Calculated properties

| Compound | Space group | System | Functional | Deepest-level depth for C [eV] | Donor energy level below the bottom of the conduction band [eV] | Carbon acceptor ionization energy [eV] |
|---|---|---|---|---|---|---|
| Ba₃AlAs₃ | Cmce, no. 64 | carbon atom occupying an arsenic lattice site | r2SCAN+rVV10, against HSE06's band edges | 0.48 | 1.10 | 0.48 |